| Formula | Case | Functional | Remark | Result |
|---|---|---|---|---|
| CH3 adsorbed on Ru(10-15) precovered with 1.2 dmbd per nm² | 1.69 nm² cell, dmbd: 2,3-dimethylbutadiene | r²SCAN+rVV10//rev-vdW-DF2 | the same calculation in rev-vdW-DF2 missed its lab check on clean surfaces | adsorption energy E_ads (negative = bound) -2.61 eV |
| Mo(CO)6 adsorbed on fluorinated rutile SnO2(110), with 4.7 terminal F and 4.7 bridging F per nm² | coverage 0.78 per nm², intact | HSE06-D3//r²SCAN+rVV10 | not checked against measurements; the program warned about an electronic state; the gap nearly closes, so it's sensitive to the cell and method; depends on the slab's thickness | adsorption energy (negative if bound) -0.69 eV |
| Ir(acac)(CO)2 surface species (acac = 2,4-pentanedionate) on (100)-oriented Ir | acac: acetylacetonate | optB88-vdW//rev-vdW-DF2 | the same calculation in rev-vdW-DF2 missed its lab check | adsorption energy E_ads (negative = bound) -3.37 eV; formation energy relative to Ir(s), CH4(g), H2O(g) and H2(g) 5.94 eV |
| AlH3 adsorbed on the ZrAl3(110) surface, D0₂₃ structure, Al-terminated | - | r²SCAN+rVV10//rev-vdW-DF2 | the same calculation in rev-vdW-DF2 missed its lab check | adsorption energy E_ads (negative = bound) -2.46 eV; formation energy relative to Al(s) and H2(g) -0.91 eV |
| NF3 on unpassivated GaAs(110) | coverage 0.74 per nm², intact | rev-vdW-DF2//r²SCAN+rVV10 | the same calculation in r2SCAN+rVV10 missed its lab check; at best metastable, as a reacted form is lower in r2SCAN+rVV10 | adsorption energy (negative if bound) -0.14 eV |
| SiH2Cl2/NbSi2(10-12) (Si termination, CH3O precoverage 7.8 nm⁻²) | 1.53 nm² cell | RPBE//rev-vdW-DF2 | the same calculation in rev-vdW-DF2 missed its lab check on clean surfaces; the surface itself rearranges; an adsorbed state may be short-lived; it may split as it lands | adsorption energy E_ads (negative = bound) 0.14 eV |
| adsorbed MoO2I2 on Mo(321) with preadsorbed CH3 at 7.2 per nm² | 1.11 nm² cell | rev-vdW-DF2 | this method missed its lab check on clean surfaces; the layer rearranges into a higher form than its reference, and a lower one may exist; the search may have missed a lower arrangement of the layer | adsorption energy E_ads (negative = bound) -3.79 eV |
| CH2CCH2 adsorbed on Al-terminated NiAl(100) | - | rev-vdW-DF2 | this method missed its lab check | adsorption energy E_ads (negative = bound) -2.82 eV; formation energy with CH4(g) and H2(g) as reference states 1.88 eV |
| SiCl4/Mo3Si(110) (Si termination, PF3 precoverage 3.7 nm⁻²) | 1.35 nm² cell | rev-vdW-DF2 | this method missed its lab check on clean surfaces | adsorption energy E_ads (negative = bound) -0.51 eV; ΔΔE_ads vs. clean surface (positive = weaker binding) -0.07 eV |
| RhF5 adsorbed on Si-terminated MnP-type RhSi(011) (axes b < a < c) precovered with 7.6 F per nm² | 1.58 nm² cell | rev-vdW-DF2 | this method missed its lab check on clean surfaces; the surface itself rearranges; the layer rearranges into a higher form than its reference, and a lower one may exist; an adsorbed state may be short-lived; the search may have missed a lower arrangement of the layer | adsorption energy E_ads (negative = bound) -3.95 eV; ΔΔE_ads vs. clean surface (positive = weaker binding) 2.79 eV |
| CH3CHNCH3 adsorbed on the Co/Si termination of CoSi2(110) | - | RPBE//rev-vdW-DF2 | the same calculation in rev-vdW-DF2 missed its lab check | adsorption energy E_ads (negative = bound) -0.61 eV; formation energy taking CH4(g), NH3(g) and H2(g) as reference states 3.20 eV |
| RuO4 on unpassivated GaN(10-10) | coverage 1.01 per nm², intact | rev-vdW-DF2//r²SCAN+rVV10 | not checked against measurements; the gap nearly closes, so it's sensitive to the cell and method; at best metastable, as a reacted form is lower in r2SCAN+rVV10 | adsorption energy (negative if bound) -1.85 eV |
| Zr(NEtMe)4 adsorbed on bare Si0.5Ge0.5(100), with buckled dimers (p(2×2)) | coverage 0.41 per nm², intact | RPBE-D3//r²SCAN+rVV10 | the same calculation in r2SCAN+rVV10 missed its lab check; partly dissociated, with a bond stretched by over 18%; one random arrangement of the alloy | adsorption energy (negative if bound) -2.87 eV |
| CH3 adsorbed on Si-terminated tetragonal MoSi2(112) precovered with 6.5 CH3 per nm² | 1.24 nm² cell | r²SCAN+rVV10//rev-vdW-DF2 | the same calculation in rev-vdW-DF2 missed its lab check on clean surfaces; the surface itself rearranges; the layer rearranges into a higher form than its reference, and a lower one may exist; the layer has a lower arrangement that the search missed; may include a further rebuilding of the surface | adsorption energy E_ads (negative = bound) -1.22 eV; ΔΔE_ads vs. clean surface (positive = weaker binding) 1.58 eV |
| RhCl(CO)2 adsorbed on B-precovered Rh(211) with 10.3 B atoms per nm² | 1.07 nm² cell | optB88-vdW//rev-vdW-DF2 | the same calculation in rev-vdW-DF2 missed its lab check on clean surfaces; it may split as it lands | adsorption energy E_ads (negative = bound) -3.99 eV |
| CH4 adsorbed on fluorinated MgO(111), with 13.1 bridging F per nm² | coverage 1.09 per nm², intact | rev-vdW-DF2//r²SCAN+rVV10 | not checked against measurements | adsorption energy (negative if bound) -0.09 eV |